Simulation summary

## a single Ga adatom on Hf(0001)
DFT-PBEsol results
distance to the nearest Hf atom (at the easiest hop's saddle): 2.69 Å
height above the clean surface's outermost atom (at the easiest hop's saddle): 2.08 Å
magnitude of its Hirshfeld spin moment (at the easiest hop's saddle): 0.00 μB